Calculated properties

crystal  system  method  shortest Mo-Si distance from the solute [Å]  shortest Mo-W distance from the solute [Å]  Bader charge of the Mo solute [e]  Hirshfeld magnetic moment of the Mo solute [μB]  Voronoi volume of the Mo solute [Å³]
substitutional Mo on the Si sublattice at the (211) twin boundary in C11b WSi2  most energetically favourable site, 1 impurity atom per 0.85 nm²  r²SCAN  2.61  2.66  0.44  0.00  15.4